DFT results

Crystal & Case & Method & Remark & Thermodynamic charge-state transition energy (+1/0) from the valence band top of In0.5Ga0.5As [eV] \\
\hline
N on As's site with added H near the interface of Al2O3 on As-terminated In0.5Ga0.5As(001) & distance from interface 1 3.8 Å, within In0.5Ga0.5As, upper (001) face ending in As and adjoining Al2O3 & r²SCAN & one site in one model; one charge is only metastable; the same calculation in HSE06 missed its lab check & 0.45 \\